Calculations on the recoil ejection of Cl from the surface of Si(100)-(2×1), with one H on each dimer atom, then modified (H replaced by Cl: 3.4 per nm²) (kick along the outward normal to the Cl atom, which has 1 Cl-Si bond to the surface and is outermost, 1.18 nm² cell at 0 K) with r²SCAN molecular dynamics (remark: this method missed its lab check on differences between elements' cohesive energies) yield a min. recoil energy required for ejection of 4.97 eV and a threshold recoil energy divided by the unrelaxed removal energy of 1.21.